DFT results

compound	case	method	remark	result
amorphous SiO$_2$ surface bearing 4.1 OH groups per nm²	Mo(CO)6 adsorbed on a full inhibitor layer of butanoic acid (bound by nPrCOOH + OH* → C4H7O2* + H2O; 3.4 per nm²), 1.45 nm² cell	transition-state theory on ωB97M-V//r2SCAN+rVV10	not checked against measurements; one patch of a glass that a learned potential made; the slab has a lower form; with estimated vibrations	Arrhenius activation energy of molecular desorption (250 °C) 0.48 eV; log10 of the rate constant of molecular desorption in s⁻¹ (150 °C) 10.7; log10 of the rate constant of molecular desorption in s⁻¹ (250 °C) 11.8; log10 of the rate constant of molecular desorption in s⁻¹ (350 °C) 12.6
bare W(110)	butanoic acid adsorbed, 1.13 nm² cell	transition-state theory on r2SCAN+rVV10	the adsorbed molecule has a nearly broken bond	Arrhenius activation energy of molecular desorption (250 °C) 2.24 eV; log10 of the prefactor of molecular desorption in s⁻¹ (250 °C) 18.9; log10 of the rate constant of molecular desorption in s⁻¹ (150 °C) -7.8; log10 of the rate constant of molecular desorption in s⁻¹ (250 °C) -2.7; log10 of the rate constant of molecular desorption in s⁻¹ (350 °C) 0.8; log10 of the rate constant of molecular desorption in s⁻¹ (450 °C) 3.2
amorphous HfO$_2$ surface bearing 6.7 OH groups per nm²	HfI4 adsorbed on a full inhibitor layer of aniline (bound by aniline + OH* → C6H6N* + H2O; 4.2 per nm²), less one molecule per cell,, 1.19 nm² cell	transition-state theory on ωB97M-V//r2SCAN+rVV10	not checked against measurements; one patch of a glass that a learned potential made; with estimated vibrations	Arrhenius activation energy of molecular desorption (250 °C) 0.80 eV; log10 of the rate constant of molecular desorption in s⁻¹ (150 °C) 8.3; log10 of the rate constant of molecular desorption in s⁻¹ (250 °C) 10.1; log10 of the rate constant of molecular desorption in s⁻¹ (350 °C) 11.3
amorphous Si$_3$N$_4$ film surface with NH$_2$ and NH site densities of 4.3 and 4.3 nm⁻², respectively	MoCl5 adsorbed on a full inhibitor layer of CF3COOH (bound by CF3COOH + NH2* → C2O2F3* + NH3; 3.4 per nm²), 1.16 nm² cell	transition-state theory on optB88-vdW//r2SCAN+rVV10	not checked against measurements; one patch of a glass that a learned potential made; the slab has a lower form; with estimated vibrations	Arrhenius activation energy of molecular desorption (400 °C) 0.68 eV; log10 of the rate constant of molecular desorption in s⁻¹ (250 °C) 10.0; log10 of the rate constant of molecular desorption in s⁻¹ (400 °C) 11.5; log10 of the rate constant of molecular desorption in s⁻¹ (550 °C) 12.4
amorphous Al$_2$O$_3$ surface bearing 7.2 OH groups per nm²	WF6 adsorbed on a full inhibitor layer of acetic acid (bound by AcOH + OH* → C2H3O2* + H2O; 5.4 per nm²), less one molecule per cell,, 1.11 nm² cell	transition-state theory on r2SCAN+rVV10	not checked against measurements; one patch of a glass that a learned potential made; the reference layer relaxed to a lower form; the slab has a lower form; with estimated vibrations	Arrhenius activation energy of molecular desorption (400 °C) 0.41 eV; log10 of the prefactor of molecular desorption in s⁻¹ (400 °C) 15.5; log10 of the rate constant of molecular desorption in s⁻¹ (250 °C) 11.5; log10 of the rate constant of molecular desorption in s⁻¹ (400 °C) 12.4; log10 of the rate constant of molecular desorption in s⁻¹ (550 °C) 13.0
bare (0001) face of ruthenium	tricarbonyl(trimethylenemethane)ruthenium adsorbed on a full inhibitor layer of N,N-dimethylaniline (bound by PhNMe2 → C8H10N* + ½ H2; 1.9 per nm²), less one molecule per cell,, 1.57 nm² cell	transition-state theory on r2SCAN+rVV10	not checked against measurements; with estimated vibrations	Arrhenius activation energy of molecular desorption (250 °C) 1.06 eV; log10 of the prefactor of molecular desorption in s⁻¹ (250 °C) 18.2; log10 of the rate constant of molecular desorption in s⁻¹ (150 °C) 5.6; log10 of the rate constant of molecular desorption in s⁻¹ (250 °C) 8.0; log10 of the rate constant of molecular desorption in s⁻¹ (350 °C) 9.6